Simulation summary

formula  system  functional  remark  quadrupole coupling C_Q of ¹⁷O [MHz]
amorphous InGaZnO4 of low density (4.75 g/cm³)  O atom (bonded to 1 In and 2 Zn; 3.43 Å from the defect) at an O vacancy (charge 0; the missing O was bonded to 1 In, 1 Ga and 1 Zn; nearest metals In at 1.5 Å, Zn at 1.7 Å, Ga at 2.7 Å, Zn at 2.9 Å and Zn at 3.5 Å)  LAK on r2SCAN geometries  such values missed their lab check; a learned potential made the glass; includes a lasting rearrangement of the glass; the sign means little, as η is near 1  4.39